{"formula": "amorphous oxide with a metal composition of In:Ga:Zn = 1:1:4", "case": "O atom (of those within 4 Å) whose 1s level changes most at an O vacancy (charge 0)", "xc": "r²SCAN", "remark": "such values missed their lab check; a learned potential made the glass; some sites may ionize in a larger cell; some sites include a lasting rearrangement of the glass", "mean magnitude of the ¹⁷O quadrupolar coupling constant C_Q over 16 sites [MHz]": 3.03, "¹⁷O NMR quadrupolar coupling magnitude abs(C_Q), lowest of 16 sites [MHz]": 1.22, "maximum absolute nuclear quadrupole coupling constant C_Q of oxygen-17 among 16 sites [MHz]": 5.45, "site-to-site variation in the absolute ¹⁷O quadrupole coupling constant C_Q (1σ, 16 sites) [MHz]": 1.21, "unsigned ¹⁷O QCC (C_Q), avg. of the 4 O(1 Ga, 3 Zn) sites [MHz]": 2.17, "size of the quadrupole coupling C_Q of ¹⁷O (mean over the 4 sites where it's bonded to 4 Zn) [MHz]": 2.17}
{"formula": "interstitial C near SiO₂ on the (0001) and (000-1) faces of 4H-SiC", "case": "6.1 Å into the 4H-SiC from interface 2, the C face, (000-1), of 4H-SiC against SiO2, bonded to 1 C + 2 Si at charge +2, bonded to 4 Si at charge -2, Fermi level at the VBM of 4H-SiC, against graphite", "xc": "r²SCAN", "remark": "one site in one model; a lower state of another sort isn't counted; not checked against measurements", "formation energy, charge state +2 [eV]": 4.60}
{"formula": "*CH₂CHCCHCHCHC + *O → *CHCHCCHCHCHC + *OH on Rh(111)", "xc": "harmonic transition-state theory on rev-vdW-DF2", "remark": "this method missed its lab check on barriers", "log10 of the forward rate constant in s⁻¹ at 200 °C, per site at unit coverages": 0.4, "log10 of the forward rate constant in s⁻¹ at 300 °C, per site at unit coverages": 2.6, "log10 of the forward rate constant in s⁻¹ at 400 °C, per site at unit coverages": 4.2, "log10 of the backward rate constant in site⁻¹ s⁻¹ at 300 °C and unit coverages": 3.5}
{"formula": "amorphous oxide with a metal composition of In:Ga:Zn = 4:2:3", "case": "In atom (bonded to 5 O and 1 H; to 6 O without the defect; 1.97 Å from the defect) at an O vacancy holding one H (charge +1; as H on metal; the missing O was bonded to 2 In and 1 Ga; nearest metals Ga at 1.7 Å, In at 2.2 Å, In at 2.3 Å, Zn at 2.7 Å and Zn at 3.5 Å)", "xc": "HSE06 on r2SCAN geometries", "remark": "such values missed their lab check, which had only other elements; a learned potential made the glass", "quadrupole coupling constant C_Q of ¹¹⁵In [MHz]": 166}
{"formula": "2H-MoS₂", "case": "In_Mo", "xc": "r2SCAN+rVV10", "Q_Bader(In), q = 0 [e]": 1.35, "Q_Bader(In), q = -2 [e]": 1.37}
{"formula": "gas-phase dissociative ionization e⁻ + SbH2(OEt) → SbH2⁺ + OEt + 2 e⁻", "xc": "r2SCAN-D4//ωB97X-D3(BJ)", "remark": "not checked against measurements; a structure keeps a stray imaginary mode", "thermochemical threshold Eth(0 K) [eV]": 11.37}
{"formula": "Mg-doped wurtzite ZnO with Mg on 50% of cation sites", "case": "film orientation (0001), +2% biaxial strain, Zn₂₄Mg₂₄O₄₈ simulation cell, one quasi-random structure", "xc": "r2SCAN+rVV10", "volume per cation site [Å3]": 23.72, "lattice constant ratio (c/a)": 1.508, "mean dimensionless internal parameter, u": 0.3987, "average in-plane normal stress, (σ1 + σ2)/2, tension positive [GPa]": 3.4}
{"formula": "clean Si(001)-(2×1) surface", "case": "reaction SiH2Cl2(g) → SiHCl2* + H* (dissociative adsorption) at neighbouring atoms of two dimers in one row (bare Ge and bare Ge), 2.36 nm² surface cell", "xc": "RPBE//r2SCAN+rVV10", "remark": "not checked against measurements; a state with two lone dangling bonds may have a lower, spin-polarized form", "product energy referenced to the separated reactants [eV]": -0.56}